Simulation summary

Calculations on MgCuGaSe3 (space group Cm) with r2SCAN yield an average of the 4 shortest interatomic distances from the Cu site of 2.420 Å.
With rVV10, we obtain for BrClCu (space group P2₁/m) an average of the 4 shortest interatomic distances from the Cu site of 2.378 Å.
With HSE06, we obtain for CaYCuS3 (space group C2/m) an average of the 4 shortest interatomic distances from the Cu site of 2.447 Å.